Calculated properties

| crystal | symmetry | case | method | result | experiment |
|---|---|---|---|---|---|
| As2AuCs5 | R-3m, No. 166 | - | hybrid DFT (HSE06) | lattice constant a 6.282 Å; lattice constant c 28.72 Å; density 5.133 g/cm³; mean distance to the nearest neighbour 3.287 Å; shortest distance between two atoms 2.509 Å | - |
| Ir3Ru3W2 | Pm, No. 6 | - | DFT (r2SCAN) | lattice constant a 5.465 Å; lattice constant b 4.369 Å; lattice constant c 5.483 Å | - |
| Cu2NiRh | R-3m, No. 166 | - | DFT (PBEsol) | lattice constant a 2.571 Å; lattice constant c 24.74 Å | - |
| MgLa2Pd3As4 | P-4m2 | Li substituting for Mg, 1 in 4 | DFT (r2SCAN) | lattice constant a 4.432 Å; lattice constant c 10.29 Å; mean distance from the doped site to its 4 nearest neighbours 2.622 Å; change in volume per atom -0.713 % | - |
| Ca2AlGeAs | P-1 | - | DFT (r2SCAN) | lattice constant a 4.265 Å; lattice constant b 6.613 Å; lattice constant c 8.734 Å | - |
| B1 zirconium carbide | - | - | DFT (r2SCAN) | lattice constant a 4.712 Å | a = 4.685 Å |
| Sr2OTe | Cmcm | Sb substituting for Te, 1 in 8 | DFT (r2SCAN) | lattice constant a 4.219 Å; lattice constant b 14.98 Å; lattice constant c 7.255 Å; mean distance from the doped site to its 17 nearest neighbours 3.851 Å; change in volume per atom 0.526 % | - |
| AsCdCs | - | (100) slab, slab thickness of about 9 Å, surface indexed in the ordered cell | DFT (PBEsol) | lattice constant a 4.603 Å; lattice constant b 8.654 Å; mean distance to the nearest neighbour 2.978 Å; height between the outermost atoms 7.500 Å | - |
| C3NbTa5 | P3m1, No. 156 | - | DFT (r2SCAN) | lattice constant a 3.114 Å; lattice constant c 14.85 Å | - |
| K2Cu3Ge5O14 | P-1 | Ga substituting for Ge (site 3 of 3), 1 in 5 | DFT (r2SCAN) | lattice constant a 6.183 Å; lattice constant b 7.197 Å; lattice constant c 7.828 Å; mean distance from the doped site to its 4 nearest neighbours 1.833 Å; change in volume per atom -0.731 % | - |
| CuNiSc | I4mm, No. 107 | - | DFT (r2SCAN) | lattice constant a 3.200 Å; lattice constant c 8.351 Å; density 6.492 g/cm³; mean distance to the nearest neighbour 2.608 Å; shortest distance between two atoms 2.585 Å | - |
| As3GaIn4P2 | P1, No. 1 | - | DFT (r2SCAN) | lattice constant a 4.185 Å; lattice constant b 5.928 Å; lattice constant c 11.13 Å | - |